DFT results

At the HSE06 hybrid DFT level, interstitial H close to the interface of Al2O3 on the In-terminated (001) surface of InAs (4.5 Å into the amorphous Al2O3 from interface 2, the lower cation-terminated (001) face of InAs against Al2O3, bonded to 1 O at charge +1, bonded to 2 Al at charge -1, Fermi level at the VBM of InAs, against H2 molecules) (remark: one site in one model; its depth differs with its charge; not checked against measurements) shows a defect formation energy E_f for q = -1 of 2.38 eV.